Calculated properties

GaAgPd<sub>2</sub> (space group P4/mmm) by anisotropic Eliashberg theory in r2SCAN => anisotropic Eliashberg T<sub>c</sub> (r2SCAN) 0.0 K
CaGaN (space group P4/nmm) by anisotropic Eliashberg theory in r2SCAN => anisotropic Eliashberg T<sub>c</sub> (r2SCAN) 0.0 K